Computed values

formula; space group; case; method; remark; result
beta-gallium(III) oxide; -; Hf-Ca pair (Hf_Ga–Ca_Ga), ground-state configuration in each charge state; HSEsol; not checked against measurements; "relaxation volume in charge state 0 19.9 Å³; strain derivative of the formation energy in charge state 0 under tensile biaxial strain in the (001) plane -339 meV/%; formation energy change per unit tensile strain under [100] uniaxial stress, defect charge 0 -72 meV/%"
3C-SiC; F-43m; Al on Si's site next to B on Si's site, in its lowest form at each charge; DD-r2SCAN; not checked against measurements; "relaxation volume in charge state 0 -1.1 Å³; (dE_f/dε_∥)_min over orientations, (001) biaxial strain, tension positive, q = 0 1 meV/%; maximum dE_f/dε over defect orientations for biaxial tensile strain in the (001) plane, charge state 0 63 meV/%; strain sensitivity of the defect formation energy under [110] uniaxial tensile stress, signed minimum over orientations (q = 0) -7 meV/%; strain sensitivity of the defect formation energy under [110] uniaxial tensile stress, signed maximum over orientations (q = 0) 58 meV/%"
o-hafnia; Pca2_1; H-Sr pair (H_i–Sr_Hf), ground-state configuration in each charge state; DFT-r2SCAN; not checked against measurements; "relaxation volume in charge state -3 with the Fermi level at the valence band maximum 17.6 Å³; ΔV_rel (q = -3, E_F = E_C) 12.2 Å³; strain derivative of the defect formation energy, dE_f/dε, for biaxial tension in the (001) plane, q = -3, E_F at the VBM -222 meV/%; formation energy change per unit tensile strain under [100] uniaxial stress, q = -3, E_F at the valence band maximum -24 meV/%"
sapphire (aluminum oxide); -; Ca-Ca pair (Ca_Al–Ca_Al), ground-state configuration in each charge state; DD-r2SCAN; not checked against measurements; "relaxation volume in charge state 0 24.5 Å³; strain derivative of the formation energy in charge state 0 under tensile biaxial strain in the (001) plane -814 meV/%; strain sensitivity of the defect formation energy under [100] uniaxial tensile stress, signed minimum over orientations (q = 0) -352 meV/%; strain sensitivity of the defect formation energy under [100] uniaxial tensile stress, signed maximum over orientations (q = 0) -234 meV/%"
monoclinic ZrO2; P21/c; Ga on Zr's site next to interstitial F, in its lowest form at each charge; DFT-HSE06; not checked against measurements; "relaxation volume in charge state 0 2.6 Å³; strain derivative of the formation energy in charge state 0 under tensile biaxial strain in the (001) plane 139 meV/%; formation energy change per unit tensile strain under [100] uniaxial stress, defect charge 0 -5 meV/%"
B1 magnesia; -; substitutional vanadium impurity at the Mg site, ground-state configuration in each charge state; DFT-HSE06; not checked against measurements; "relaxation volume in charge state +2 with the Fermi level at the valence band maximum 1.7 Å³; ΔV_rel (q = +2, E_F = E_C) 22.3 Å³"
diamond cubic Si; Fd-3m; Al on Si's site next to Pt on Si's site, in its lowest form at each charge; DFT-HSE06; -; "relaxation volume in charge state 0 3.3 Å³; (dE_f/dε_∥)_min over orientations, (001) biaxial strain, tension positive, q = 0 -65 meV/%; maximum dE_f/dε over defect orientations for biaxial tensile strain in the (001) plane, charge state 0 -6 meV/%; strain sensitivity of the defect formation energy under [110] uniaxial tensile stress, signed minimum over orientations (q = 0) -84 meV/%; strain sensitivity of the defect formation energy under [110] uniaxial tensile stress, signed maximum over orientations (q = 0) 23 meV/%"
zinc-blende ZnSe; -; substitutional Ti impurity at the Zn site, ground-state configuration in each charge state; DD-r2SCAN; not checked against measurements; "relaxation volume in charge state +2 with the Fermi level at the valence band maximum 14.4 Å³; ΔV_rel (q = +2, E_F = E_C) 36.8 Å³; strain derivative of the defect formation energy, dE_f/dε, for biaxial tension in the (001) plane, q = +2, E_F at the VBM -49 meV/%; formation energy change per unit tensile strain under [110] uniaxial stress, q = +2, E_F at the valence band maximum -25 meV/%"